DFT results

a 4-atom Mg cluster on bare rutile TiO2(110) (lowest form found, unreacted with the surface) was studied in HSE06+D3(BJ)//r2SCAN+rVV10 (remark: the same calculation in r2SCAN+rVV10 missed its lab check; the program warned about an electronic state; depends on the slab's thickness), where its average adatom–adatom binding energy per atom of the cluster, isolated-adatom reference (positive = attractive) equals 0.30 eV.
an adsorbed Au 4-mer on O-modified W(110) (2×1 adlayer, θ = 1/2, threefold-coordinated sites) (lowest form found, unreacted with the surface) was studied in DFT (PBEsol) (remark: the same calculation in r2SCAN+rVV10 missed its lab check; a larger cell may hold a lower, longer shape), where its average adatom–adatom binding energy per atom of the cluster, isolated-adatom reference (positive = attractive) equals 0.02 eV, its binding energy of one atom to the rest of the adsorbed cluster, relative to an isolated adatom (positive if bound) equals -0.44 eV, its energy per atom relative to the bulk metal equals 0.32 eV, its energy released per atom on forming the adsorbed cluster from free gas-phase atoms (positive if exothermic) equals 3.41 eV and its energy to split into supported clusters of 2 and 2 atoms equals -0.32 eV.
Within r2SCAN+rVV10, a cluster of 4 Co atoms on the bare (010) surface of α-MoO₃ (lowest form found, unreacted with the surface) (remark: this method missed its lab check; an atom lies within the surface; may include a change of the surface itself; includes the cost of raising sunken adatoms to the surface; the flat form isn't level) is found to have an average adatom–adatom binding energy per atom of the cluster, isolated-adatom reference (positive = attractive) of -0.55 eV and a binding energy of one atom to the rest of the adsorbed cluster, relative to an isolated adatom (positive if bound) of -0.40 eV.
niobium cluster (n = 2) on a bare WC(0001) substrate with an tungsten-terminated surface (lowest form found, unreacted with the surface) was studied in RPBE (remark: the same calculation in r2SCAN+rVV10 missed its lab check), where its average adatom–adatom binding energy per atom of the cluster, isolated-adatom reference (positive = attractive) equals 0.26 eV, its binding energy of one atom to the rest of the adsorbed cluster, relative to an isolated adatom (positive if bound) equals 0.53 eV, its energy per atom relative to the bulk metal equals 0.77 eV and its energy released per atom on forming the adsorbed cluster from free gas-phase atoms (positive if exothermic) equals 5.61 eV.
Within rev-vdW-DF2, an adsorbed Mg4 cluster on the basal plane of monolayer 1T-HfS₂ (lowest form found, unreacted with the surface) (remark: the same calculation in r2SCAN+rVV10 missed its lab check) is found to have an average adatom–adatom binding energy per atom of the cluster, isolated-adatom reference (positive = attractive) of -0.18 eV, a binding energy of one atom to the rest of the adsorbed cluster, relative to an isolated adatom (positive if bound) of -0.30 eV, an energy per atom relative to the bulk metal of 0.21 eV, an energy released per atom on forming the adsorbed cluster from free gas-phase atoms (positive if exothermic) of 1.16 eV and an energy to split into supported clusters of 2 and 2 atoms of -0.08 eV.
a cluster of 5 Sn atoms on a 4H-SiC(0001) surface whose top-layer Si atoms are each terminated by a single H (lowest form found, unreacted with the surface) was studied in r2SCAN+rVV10 (remark: this method missed its lab check), where its average adatom–adatom binding energy per atom of the cluster, isolated-adatom reference (positive = attractive) equals 2.06 eV, its binding energy of one atom to the rest of the adsorbed cluster, relative to an isolated adatom (positive if bound) equals 2.72 eV, its energy released per atom on forming the adsorbed cluster from free gas-phase atoms (positive if exothermic) equals 2.57 eV and its energy to split into supported clusters of 3 and 2 atoms equals 4.04 eV.
Within RPBE, 4-atom iron cluster on the (111) surface of platinum (lowest form found, unreacted with the surface) (remark: the same calculation in r2SCAN+rVV10 missed its lab check) is found to have an average adatom–adatom binding energy per atom of the cluster, isolated-adatom reference (positive = attractive) of -0.02 eV, a binding energy of one atom to the rest of the adsorbed cluster, relative to an isolated adatom (positive if bound) of 0.04 eV, an energy per atom relative to the bulk metal of 0.39 eV, an energy released per atom on forming the adsorbed cluster from free gas-phase atoms (positive if exothermic) of 3.88 eV and an energy to split into supported clusters of 2 and 2 atoms of 0.24 eV.
Within r2SCAN+rVV10, a 2-atom Rh cluster on bare Si(100), with buckled dimers (p(2×2)) (lowest form found, including any reaction with the surface) (remark: this method missed its lab check; an atom lies within the surface; the lowest form lies wholly beneath the top layer; it reacts with the surface, and a lower structure may well be missing) is found to have an average adatom–adatom binding energy per atom of the cluster, isolated-adatom reference (positive = attractive) of 0.42 eV and an energy per atom relative to the bulk metal of 0.05 eV.